{"compound": "Sr2Ir2Sn", "space_group": "C2/c", "system": "(010) surface, 9.1 Å film", "method": "DFT (PBEsol)", "density of states within about 0.2 eV of the Fermi level [states/eV per atom]": 0.571}
{"compound": "Hf2IrSi2", "space_group": "Immm", "system": "(100) surface, 3.8 Å film", "method": "DFT-LDA", "density of states within about 0.2 eV of the Fermi level [states/eV per atom]": 0.885}
{"compound": "AuCu2SiS4", "space_group": "I-42m", "method": "r2SCAN-L", "density of states within about 0.2 eV of the Fermi level [states/eV per atom]": 0.690}
{"compound": "rock-salt plutonium monoantimonide (001) surface", "system": "film 12.3 angstroms in thickness", "method": "PBEsol+SOC", "density of states within about 0.2 eV of the Fermi level [states/eV per atom]": 3.631, "largest spin moment on one atom [μB]": 4.702, "largest orbital moment on one atom, in size [μB]": 3.033}
{"compound": "PtPdTe3Se", "space_group": "P3m1", "system": "sheet, 3 layers", "method": "HSE06+D3(BJ)", "density of states within about 0.2 eV of the Fermi level [states/eV per atom]": 0.363}
{"compound": "Rh₄Ni (001) surface", "space_group": "I4/mmm", "system": "film 18.2 angstroms in thickness", "method": "r2SCAN+rVV10", "density of states within about 0.2 eV of the Fermi level [states/eV per atom]": 1.507}
{"compound": "Zr3NbCu2", "space_group": "P4/mmm", "system": "(101) surface, 9.3 Å film", "method": "HSE12s", "density of states within about 0.2 eV of the Fermi level [states/eV per atom]": 0.820}
{"compound": "Ti₄InSbN₂", "space_group": "P-6m2", "method": "SCAN+rVV10", "density of states within about 0.2 eV of the Fermi level [states/eV per atom]": 0.662}
{"compound": "PdGaAl (100) surface", "space_group": "I4mm", "system": "film 6.7 angstroms in thickness", "method": "DFT (PBEsol)", "density of states within about 0.2 eV of the Fermi level [states/eV per atom]": 0.395}
{"compound": "HfFePtAl (110) surface", "space_group": "F-43m", "system": "film 6.6 angstroms in thickness", "method": "DFT (PBEsol)", "remark": "doubtful", "density of states within about 0.2 eV of the Fermi level [states/eV per atom]": 0.694, "spin polarisation near the Fermi level [%]": -31.69, "largest spin moment on one atom [μB]": 1.801}
{"compound": "Y₂IrSi₂ (100) surface", "space_group": "P4/mbm", "system": "film 6.4 angstroms in thickness", "method": "optB88-vdW", "density of states within about 0.2 eV of the Fermi level [states/eV per atom]": 0.841}
{"compound": "CaLa₂P (11-20) surface", "space_group": "R-3m", "system": "film 4.0 angstroms in thickness", "method": "vdW-DF-C09", "density of states within about 0.2 eV of the Fermi level [states/eV per atom]": 1.475}
{"compound": "Pd₅In₂Ge (100) surface", "space_group": "Pbam", "system": "film 8.4 angstroms in thickness", "method": "r2SCAN meta-GGA", "density of states within about 0.2 eV of the Fermi level [states/eV per atom]": 0.369}
{"compound": "Mg₃Pd₃Ga₂ (001) surface", "space_group": "Cmcm", "system": "film 13.1 angstroms in thickness", "method": "r2SCAN meta-GGA", "density of states within about 0.2 eV of the Fermi level [states/eV per atom]": 0.333}
{"compound": "Ti2CoIn", "space_group": "C2/m", "system": "(110) surface, 9.0 Å film", "method": "WC", "density of states within about 0.2 eV of the Fermi level [states/eV per atom]": 0.892}
{"compound": "Hf₂ZrTaSi₂", "space_group": "Fmm2", "method": "OFR2", "density of states within about 0.2 eV of the Fermi level [states/eV per atom]": 0.421}